[PBEsol] rhombohedral ordered Hf0.5Zr0.5Se2 in R-3m, No. 166: E_form = -1.06 eV/atom
[MACE-MPA-0 (machine-learned potential)] HfZr2SnS8 in I-4: E_form = -1.08 eV/atom
[WC] rhombohedral lithium tantalate (LiTaO3) in R-3c, No. 167 (remark: doubtful: it includes the strain energy of another functional's geometry): E_form = -2.73 eV/atom [experiment: LiTaO3 (hexagonal, R3c): formation enthalpy = -1419.2 kJ/mol (298 K)]
[PBE] tetragonal O6SnSr2Ti in P4/mmm, No. 123: E_form = -2.59 eV/atom
[PBE+U] tetragonal BaF8Fe2 in I422, No. 97: E_form = -2.92 eV/atom
[MACE-MPA-0 (machine-learned potential)] tetragonal Ge2HfO6Ti in I4mm, No. 107: E_form = -2.39 eV/atom
[LDA] tetragonal BeLiP in P4/nmm, No. 129 (remark: doubtful: it includes the strain energy of another functional's geometry): E_form = -0.61 eV/atom
[PBE] rock-salt titanium monocarbide: E_form = -0.91 eV/atom [experiment: formation enthalpy = -43.9 kcal/mol (B1, 298 K)]
[LDA] monoclinic MoSi8W3Zr4 in Pm, No. 6: E_form = -0.49 eV/atom
[PBEsol] tetragonal ordered Hf0.75Zr0.25Se2 in P-42m, No. 111: E_form = -1.06 eV/atom
[PBE] monoclinic ordered Sn0.25Ge0.375Si0.375 in Cm, No. 8: E_form = 0.10 eV/atom
[PET-OMAD-S (machine-learned potential)] tetragonal Ag2NaS4Sb in I-42m, No. 121: E_form = -0.33 eV/atom